Calculations on OsRuGd2P2O2 (P-4m2, No. 115) with r2SCAN yield an imaginary part of the interband dielectric function at 0.5 eV of 0.89, an imaginary part of the interband dielectric function at 0.75 eV of 2.8, an imaginary part of the interband dielectric function at 1 eV of 3.8, an imaginary part of the interband dielectric function at 1.25 eV of 3.8, an imaginary part of the interband dielectric function at 1.5 eV of 4.8 and an imaginary part of the interband dielectric function at 2 eV of 15.

With r2SCAN, we obtain for GaZn3Rh4 (I4/mmm, No. 139) an imaginary part of the interband dielectric function at 3 eV of 12 and an imaginary part of the interband dielectric function at 5 eV of 3.9.